Computed values

Ta2Fe3Ga (P63/mmc) by GGA-PBEsol → elastic constant C13 138.6 GPa, elastic constant C33 395.2 GPa, elastic constant C44 86.64 GPa, largest spin moment on one atom 1.543 μB, Poisson's ratio (Hill average) 0.287, longitudinal speed of sound in a polycrystal 5.515 km/s
Rh<sub>5</sub>V<sub>3</sub> (Amm2, No. 38) by r2SCAN meta-GGA (remark: doubtful: a missing or small moment may come from starting with too little spin, or none) → density of states within about 0.4 eV of the Fermi level 0.968 states/eV per atom
InLa<sub>2</sub>MgN (P4/mmm, No. 123), In<sub>i</sub> (q = 0) center, 30-atom cell by r2SCAN meta-GGA → largest shift of a host atom 1.243 Å
RhNi3Si2 (Pmc21), (010) surface, 20.7 Å film by HISS → density of states within about 0.2 eV of the Fermi level 0.170 states/eV per atom
VAgF<sub>6</sub> (C2/m, No. 12), H<sub>i</sub> (q = 0) center, 32-atom cell by HSE06 hybrid DFT → calculated gap between filled and empty levels 1.164 eV, net spin moment of the cell 1 μB, largest spin moment on one atom 0.930 μB
Al<sub>5</sub>Ga (P-6m2, No. 187), (11-20) slab, 5.7 Å film by HISS+SOC → calculated band gap 0.00 eV
Ti6RuAlC4 (P-6m2) by r2SCAN+D3(BJ)-ATM → density of states within about 0.4 eV of the Fermi level 0.367 states/eV per atom
Al<sub>2</sub>SrTe<sub>4</sub>, (100) thin film, about 12 Å thick (on the ordered crystal's own axes), with Se for the outermost Te by TASK → ionization energy 5.72 eV